Calculated properties

At the r2SCAN+rVV10 level, the CdZnTe<sub>2</sub>(112) [P-4m2] [zincblende (110)]/ZrO<sub>2</sub>(110) [Fm-3m] interface shows a work of separation of 0.77 J/m², a smallest cross-interface atomic separation of 1.86 Å and an interface dipole potential of 1.47 eV.
According to r2SCAN+rVV10, the AlGaAs<sub>2</sub>(100) [P-4m2] [zincblende (110)]/Au<sub>2</sub>O<sub>3</sub>(110) [Fdd2] interface has a smallest cross-interface atomic separation of 1.71 Å.
According to r2SCAN+rVV10, K(110)/fluorite-type SrF<sub>2</sub>(110) has an interlayer distance at the interface of 2.47 Å.
At the r2SCAN+rVV10 with HSE06 band edges level, I4/mcm KInTe2(100) on I-42m Cu2CdSnTe4(101) shows a valence band discontinuity ΔE<sub>v</sub> (positive if higher in KInTe<sub>2</sub>) of -0.97 eV and a conduction band discontinuity ΔE<sub>c</sub> (positive if higher in KInTe<sub>2</sub>) of 0.13 eV.
According to r2SCAN+rVV10, the Nd(0001) [P6<sub>3</sub>/mmc]/Sr<sub>3</sub>P<sub>2</sub>O<sub>8</sub>(0001) [R-3m] interface (remark: this method failed a lab check: work of separation) has a work of separation of 0.61 J/m².
At the r2SCAN+rVV10 level, the Al(100) [Fm-3m]/CdZnTe<sub>2</sub>(001) [P-4m2] [zincblende (100)] interface shows a smallest cross-interface atomic separation of 2.61 Å and an interface dipole potential of -0.16 eV.
According to r²SCAN, crystalline HfZrN<sub>2</sub> deposited on HfSiO<sub>4</sub>, interfacial oxygen 2 nm⁻² (remark: a learned potential made the glass; this method failed its lab check) has a gate electrode EWF of 3.888 eV.
At the r²SCAN level, the HfW<sub>2</sub>–GaAs(110) interface shows a γ<sub>int</sub> of 0.70 J/m².
At the r2SCAN+rVV10 level, Fm-3m CaO(100) on P4/nmm PbBrF(001) shows a work of separation of 0.27 J/m², a smallest cross-interface atomic separation of 3.23 Å and an interface dipole potential of -0.23 eV.
At the r2SCAN with HSE06 band edges level, the Ag<sub>3</sub>In–AlN(0001) interface (remark: this method failed its lab check) shows a Schottky barrier to the conduction band of 2.33 eV and a Schottky barrier to the valence band of 3.28 eV.
At the r2SCAN+rVV10 level, the ScSe(100) [Fm-3m]/ZnCO<sub>3</sub>(10-14) [R-3c] interface shows a smallest cross-interface atomic separation of 2.10 Å and an interface dipole potential of -0.55 eV.
According to r2SCAN+rVV10, the SiO<sub>2</sub>/3C-SiC(001) interface, slab 1 of 3 (remark: not checked against measurements) has an out-of-plane electronic dielectric constant of the film of 2.12.
According to r²SCAN, MnV deposited on HfO<sub>2</sub> (remark: a learned potential made the glass; this method failed a lab check: effective work function on HfO₂) has a gate electrode EWF of 3.839 eV.
According to r2SCAN+rVV10, the SrAg<sub>5</sub>(10-10) [P6/mmm]/PdSe<sub>2</sub>(001) [Pbca] interface has a smallest cross-interface atomic separation of 2.64 Å and an interface dipole potential of -1.63 eV.
At the r2SCAN with HSE06 band edges level, the Hf<sub>3</sub>Rh<sub>5</sub>–diamond(111) interface (remark: this method failed its lab check) shows a Schottky barrier to the conduction band of 4.09 eV and a Schottky barrier to the valence band of 1.21 eV.
At the r2SCAN+rVV10 level, Cr(110) on Mo-ended Mo3Si(001) (A15 structure) shows a work of separation of 4.03 J/m², a W<sub>ad</sub> (capped at 2γ_metal) of 4.03 J/m², an angle of contact of 73 deg and an interlayer distance at the interface of 1.73 Å.